When a slab cut parallel to the (001) plane of GaAu (about 10 Å thick) is calculated with DFT-PBE, the work function is 4.25 eV.